Computed values

Al7BN8 (Cm), Re on Al's site, an ordered alloy, on the 4b site with 4 N neighbours at a mean 1.90 Å / HSE06 (remark: spin-orbit coupling matters here, and is left out; less sure for a partly filled d or f shell; the host's gap may be too narrow) / transition level ε(3+/4+) measured from the VBM: 0.54 eV / transition level ε(3+/4+) measured down from the CBM: 4.51 eV / transition level ε(2+/3+) measured from the VBM: 1.40 eV / transition level ε(2+/3+) measured down from the CBM: 3.65 eV / transition level ε(+/2+) measured from the VBM: 2.40 eV / transition level ε(+/2+) measured down from the CBM: 2.64 eV
HfO2 (Pca21), C on O's site next to N on O's site, in its lowest form at each charge / HSE06 (remark: not checked against measurements) / transition level ε(0/+) measured from the VBM: 3.51 eV / shift per unit pressure of the (+1/0) defect level measured from the valence band edge, E$_{T}$ − E$_{V}$: -13 meV/GPa / pressure coefficient of E$_{C}$ − ε(+1/0): 22 meV/GPa
ordered Mg$_{0.5}$Zn$_{0.5}$Se (P$\bar{4}$m2, tetragonal), $\mathrm{H_{i}}$ defect, ordered alloy / HSE06 (remark: a lower state may be missing; the host's gap may be too narrow) / transition level ε(-/+) measured from the VBM: 1.85 eV / transition level ε(-/+) measured down from the CBM: 1.09 eV
c-In$_{2}$O$_{3}$, $\mathrm{Hf_{In}}$-$\mathrm{Mg_{In}}$ associate, global-minimum configuration found for each charge state / HSE06 (remark: not checked against measurements) / transition level ε(0/+) measured from the VBM: 0.40 eV / shift per unit pressure of the (+1/0) defect level measured from the valence band edge, E$_{T}$ − E$_{V}$: -9 meV/GPa / pressure coefficient of E$_{C}$ − ε(+1/0): 46 meV/GPa
wurtzite GaN (P6$_{3}$mc, hexagonal), $\mathrm{Zn_{Ga}}$-$\mathrm{V_{Ga}}$ associate, μ$_{tot}$(q = -2) = 2 μB, μ$_{tot}$(q = -3) = 1 μB, q = -3 in a metastable atomic configuration / HSE06 (remark: the pair isn't bound at some charges) / transition level ε(3-/2-) measured from the VBM: 2.22 eV / transition level ε(3-/2-) measured down from the CBM: 0.99 eV
an extra In atom in hydrogenated amorphous silicon carbonitride (SiCN:H) with 21% H, mean over cells' lowest sites / r2SCAN (remark: not checked against measurements; the glass is a bond-switching model; the guest binds to a flaw of the glass in some cells) / transition level ε(+/3+) measured from the VBM: 0.17 eV
tetragonal PbTiO$_{3}$ (P4mm, tetragonal), $\mathrm{Mo_{i}}$ defect / HSE06 (remark: a lower state may be missing; less sure for a partly filled d or f shell; a charge may not be stable; the host's gap is unsure; this method missed its lab check) / transition level ε(+/2+) measured from the VBM: 2.18 eV / transition level ε(+/2+) measured down from the CBM: 0.94 eV / transition level ε(0/+) measured from the VBM: 2.42 eV / transition level ε(0/+) measured down from the CBM: 0.70 eV
YAG (Y$_{3}$Al$_{5}$O$_{12}$) (Ia$\bar{3}$d, cubic), $\mathrm{Se_{O}}$ defect / r²SCAN with HSE06 band edges (remark: an unsure finite-size correction; the host's gap may be too narrow) / transition level ε(2+/4+) measured from the VBM: 1.88 eV / transition level ε(2+/4+) measured down from the CBM: 4.37 eV
nitrogen-on-oxygen substitutional defect in amorphous indium-gallium-zinc oxide (In:Ga:Zn molar ratio of 4:1:1), site mean / HSE06 (relaxed in HSE06) (remark: a learned potential made the glass; not checked against measurements, and a related check on crystals missed) / transition level ε(-/+) measured from the VBM: 1.78 eV
4H-SiC, $\mathrm{V_{C}}$-$\mathrm{H_{i}}$ associate, k configuration on the C sublattice, M(q = 0) = 1 μ_B, M(q = -1) = 0 μ_B / HISS (remark: this method missed its lab check) / transition level ε(-/0) measured from the VBM: 3.03 eV / transition level ε(-/0) measured down from the CBM: 0.65 eV
ordered GeSe$_{0.25}$S$_{0.75}$ (P$\bar{1}$, triclinic), $\mathrm{Pt_{Ge}}$ defect, ordered alloy, 2i site coordinated by 2 S and 1 Se, mean distance 2.48 Å / HSE06 (remark: spin-orbit coupling matters here, and is left out; less sure for a partly filled d or f shell) / transition level ε(2-/0) measured from the VBM: 0.85 eV / transition level ε(2-/0) measured down from the CBM: 0.79 eV
orthorhombic PbZrO$_{3}$, $\mathrm{Ag_{Zr}}$ defect / r²SCAN with HSE06 band edges (remark: less sure for a partly filled d or f shell; the carriers may be the host's own; a charge may not be stable; the host's gap is unsure) / transition level ε(0/+) measured from the VBM: 0.41 eV / transition level ε(0/+) measured down from the CBM: 3.44 eV
β-Ga$_{2}$O$_{3}$ (C2/m, monoclinic), $\mathrm{N_{O}}$-$\mathrm{V_{O}}$ associate, O sites: CN = 4 to Ga, d$_{avg}$ = 2.01 Å, and CN = 3 to Ga, d$_{avg}$ = 1.87 Å, M = 0 μB (q = +3), 1 μB (q = +2) / DD-r²SCAN (remark: the pair isn't bound at some charges) / transition level ε(2+/3+) measured from the VBM: 1.40 eV / transition level ε(2+/3+) measured down from the CBM: 4.14 eV
wurtzite AlN (P6$_{3}$mc, hexagonal), $\mathrm{Y_{Al}}$-$\mathrm{V_{N}}$ associate, global-minimum configuration found for each charge state / HSE06 (remark: the spin is unsure; not checked against measurements) / transition level ε(-/0) measured from the VBM: 4.37 eV / shift per unit pressure of the (0/-1) defect level measured from the valence band edge, E$_{T}$ − E$_{V}$: 11 meV/GPa / pressure coefficient of E$_{C}$ − ε(0/-1): 33 meV/GPa
rutile SnO2 (P42/mnm), Ni on Sn's site, in its lowest form at each charge / HSE06 (remark: the spin is unsure; not checked against measurements) / transition level ε(-/0) measured from the VBM: 1.33 eV / shift per unit pressure of the (0/-1) defect level measured from the valence band edge, E$_{T}$ − E$_{V}$: 38 meV/GPa / pressure coefficient of E$_{C}$ − ε(0/-1): 17 meV/GPa
Zr_ad on free-standing ML 2H-MoTe$_{2}$ / r²SCAN+rVV10 (remark: the same atoms are lower as another defect; such values missed their lab check) / transition level ε(-/0) measured from the VBM: 1.21 eV / transition level ε(-/0) measured down from the CBM: -0.03 eV / ε(0/-1) vs. vacuum: -3.87 eV